DFT results

zero-bias MIM junction of FE Hf$_{0.5}$Zr$_{0.5}$O$_{2}$(001) (Pca2_1) with W(110) on both sides, 8 cation planes thick, ordered alloy, bcc W strained to fit the film, abrupt single-domain model, polarization counted from cubic fluorite, with 1/2 F added for each outermost cation at its top interface, at the bottom electrode; RPBE on r²SCAN+rVV10 geometries (remark: the same calculation in r2SCAN+rVV10 missed its lab check; includes any change in the interface's bonding); change in electron barrier height on polarisation reversal (pointing away from the electrode minus towards it): -0.18 eV
short-circuited SrRuO$_{3}$/BaTiO$_{3}$/SrRuO$_{3}$ (001) capacitor with a tetragonal P4mm film and SrO-terminated electrodes, 17 cation planes thick, ending in TiO2, cubic perovskite SrRuO3 strained to fit the film, abrupt single-domain model, with Zr in place of all the outermost cations at its top interface, at the bottom electrode; PBEsol with a finer k-mesh on r²SCAN+rVV10 geometries (remark: the same calculation in r2SCAN+rVV10 missed its lab check; a band edge is near the Fermi level in r2SCAN+rVV10, so carriers may spill into the film; includes any change in the interface's bonding); change in electron barrier height on polarisation reversal (pointing away from the electrode minus towards it): 0.84 eV
short-circuited Fe/BaTiO$_{3}$/Fe heterostructure (tetragonal P4mm film, all layers (001)-oriented), single-domain BaO-terminated slab, 17 cation layers thick, bcc Fe constrained to the slab's in-plane lattice, abrupt contacts; RPBE on r²SCAN+rVV10 geometries (remark: the same calculation in r2SCAN+rVV10 missed its lab check; sensitive to the k-mesh; carriers spilled into the film in r2SCAN+rVV10, so barriers and fields reflect a pinned band edge, not the interface; includes any change in the interface's bonding); change in electron barrier height on polarisation reversal (pointing away from the electrode minus towards it): 0.02 eV
wurtzite AlN(0001) film sandwiched between Ti-terminated TiC(111) electrodes under short-circuit conditions, single-domain slab with 8 cation planes, TiC in the NaCl structure strained to fit it, atomically abrupt interfaces; PBEsol on r²SCAN+rVV10 geometries (remark: the same calculation in r2SCAN+rVV10 missed its lab check; includes any change in the interface's bonding); change in electron barrier height on polarisation reversal (pointing away from the electrode minus towards it): -0.73 eV
short-circuited LaNiO$_{3}$/BaTiO$_{3}$/LaNiO$_{3}$ (001) capacitor with a tetragonal P4mm film and NiO$_{2}$-terminated electrodes, film: 17 cation layers, termination: BaO, electrodes: LaNiO$_{3}$ (cubic perovskite) strained to the film, model: abrupt single-domain; spin-polarized r²SCAN+rVV10 on geometries relaxed without spin (remark: the same calculation in r2SCAN+rVV10 missed its lab check; sensitive to spin; a band edge is near the Fermi level in r2SCAN+rVV10, so carriers may spill into the film; includes any change in the interface's bonding); change in electron barrier height on polarisation reversal (pointing away from the electrode minus towards it): 0.76 eV
a shorted capacitor of polar (Pca21) Hf0.5Zr0.5O2 (001) between Zr-ended ZrB2(0001) electrodes, 8 cation planes thick, ordered alloy, AlB2-type ZrB2 strained to fit the film, abrupt single-domain model, polarization counted from cubic fluorite; RPBE on r²SCAN+rVV10 geometries (remark: the same calculation in r2SCAN+rVV10 missed its lab check; includes any change in the interface's bonding); change in electron barrier height on polarisation reversal (pointing away from the electrode minus towards it): 0.37 eV
a shorted capacitor of tetragonal (P4mm) PbZr0.5Ti0.5O3 (001) between SrO-ended SrMoO3(001) electrodes, 17 cation planes thick, ending in (Zr,Ti)O2, ordered alloy, cubic perovskite SrMoO3 strained to fit the film, abrupt single-domain model; r²SCAN+rVV10 (remark: this method missed its lab check; carriers spilled into the film in r2SCAN+rVV10, so barriers and fields reflect a pinned band edge, not the interface; includes any change in the interface's bonding); change in electron barrier height on polarisation reversal (pointing away from the electrode minus towards it): 1.85 eV; electron barrier for polarization away from the electrode minus that for polarization toward it, with the difference scaled to a thick film: 2.33 eV; effective screening length of the metal–ferroelectric interface: 0.122 Å
wurtzite Al$_{0.67}$Sc$_{0.33}$N(0001) film sandwiched between N-terminated ZrN(111) electrodes under short-circuit conditions, single-domain film of 8 cation layers, zigzag-chain ordering of the minority cation, abrupt interfaces, rocksalt ZrN coherently strained to the film; PBEsol with a finer k-mesh on r²SCAN+rVV10 geometries (remark: the same calculation in r2SCAN+rVV10 missed its lab check; an electrode reconstructed; includes any change in the interface's bonding); change in electron barrier height on polarisation reversal (pointing away from the electrode minus towards it): 0.69 eV
short-circuited W(110)/wurtzite Al$_{0.75}$Sc$_{0.25}$N(0001)/W(110) capacitor, single-domain ordered alloy film of 8 cation planes, less abundant cation in zigzag chains, atomically sharp contacts to bcc tungsten strained to the film; RPBE on r²SCAN+rVV10 geometries (remark: the same calculation in r2SCAN+rVV10 missed its lab check; the electrode is strained by up to 6.7%; includes any change in the interface's bonding); change in electron barrier height on polarisation reversal (pointing away from the electrode minus towards it): -0.86 eV
zero-bias MIM junction of FE Hf$_{0.5}$Zr$_{0.5}$O$_{2}$(001) (Pca2_1) with Cu(110) on both sides, ferroelectric: ordered alloy, 8 cation layers, single domain, electrodes: FCC Cu strained to the ferroelectric, interfaces: abrupt, polarization reference: cubic fluorite; PBEsol on r²SCAN+rVV10 geometries (remark: the same calculation in r2SCAN+rVV10 missed its lab check; includes any change in the interface's bonding); change in electron barrier height on polarisation reversal (pointing away from the electrode minus towards it): -0.10 eV
a shorted capacitor of polar (Pca21) Hf0.5Zr0.5O2 (111) between N-ended VN(111) electrodes, 6 cation planes thick, ordered alloy, rock-salt VN strained to fit the film, abrupt single-domain model, polarization counted from cubic fluorite; PBEsol on r²SCAN+rVV10 geometries (remark: the same calculation in r2SCAN+rVV10 missed its lab check; the electrode is strained by up to 6.9%; an electrode reconstructed; includes any change in the interface's bonding); change in electron barrier height on polarisation reversal (pointing away from the electrode minus towards it): 0.11 eV
(001)-oriented polar orthorhombic Hf$_{0.5}$Zr$_{0.5}$O$_{2}$ (space group Pca2_1) between short-circuited titanium-terminated TiN(111) electrodes, 8 cation planes thick, ordered alloy, rock-salt TiN strained to fit the film, abrupt single-domain model, polarization counted from cubic fluorite, with 1/2 N added for each outermost cation at its top interface, at the top electrode; TASK on r²SCAN+rVV10 geometries (remark: the same calculation in r2SCAN+rVV10 missed its lab check; a band edge is near the Fermi level in r2SCAN+rVV10, so carriers may spill into the film; includes any change in the interface's bonding); change in electron barrier height on polarisation reversal (pointing away from the electrode minus towards it): 1.08 eV
wurtzite Al$_{0.67}$Sc$_{0.33}$N(0001) film sandwiched between Ti-terminated TiN(111) electrodes under short-circuit conditions, 8 cation planes thick, ordered alloy with zigzag chains of the rarer cation, rock-salt TiN strained to fit the film, single domain, with 1/3 N added for each outermost cation at its top interface, at the bottom electrode; LDA on r²SCAN+rVV10 geometries (remark: the same calculation in r2SCAN+rVV10 missed its lab check; the electrode is strained by up to 5.6%; an interface reacted; carriers spilled into the film in r2SCAN+rVV10, so barriers and fields reflect a pinned band edge, not the interface; includes any change in the interface's bonding); change in electron barrier height on polarisation reversal (pointing away from the electrode minus towards it): -1.05 eV
wurtzite GaN(0001) film sandwiched between N-terminated HfN(111) electrodes under short-circuit conditions, single-domain slab with 8 cation planes, HfN in the NaCl structure strained to fit it, atomically abrupt interfaces; RPBE on r²SCAN+rVV10 geometries (remark: the same calculation in r2SCAN+rVV10 missed its lab check; an electrode reconstructed; sensitive to the k-mesh; a band edge is near the Fermi level in r2SCAN+rVV10, so carriers may spill into the film; includes any change in the interface's bonding); change in electron barrier height on polarisation reversal (pointing away from the electrode minus towards it): -0.34 eV
a shorted capacitor of wurtzite ZnO (0001) between Ta-ended TaN(111) electrodes, 8 cation planes thick, rock-salt TaN strained to fit the film, single domain; PBEsol on r²SCAN+rVV10 geometries (remark: the same calculation in r2SCAN+rVV10 missed its lab check; an interface reacted; sensitive to the k-mesh; carriers spilled into the film in r2SCAN+rVV10, so barriers and fields reflect a pinned band edge, not the interface; includes any change in the interface's bonding); change in electron barrier height on polarisation reversal (pointing away from the electrode minus towards it): 0.02 eV
(001)-oriented polar orthorhombic HfO$_{2}$ (space group Pca2_1) between short-circuited tantalum-terminated TaN(111) electrodes, 8 cation layers thick, TaN (NaCl structure) strained to the film's in-plane lattice, single-domain state, abrupt interfaces, polarization zero at cubic fluorite; RPBE on r²SCAN+rVV10 geometries (remark: the same calculation in r2SCAN+rVV10 missed its lab check; an electrode reconstructed; includes any change in the interface's bonding); change in electron barrier height on polarisation reversal (pointing away from the electrode minus towards it): -0.63 eV